RuAl (Pm-3m), interstitial boron (Bᵢ), most favorable position, B surrounded by 2 Al and 4 Ru atoms, supplied by B₂H₆ decomposition with H₂ evolution; PBEsol on rescaled r²SCAN geometries (remark: not checked against measurements); solution energy (without zero-point energy): 0.98 eV; solution energy (with zero-point energy from r2SCAN): 0.67 eV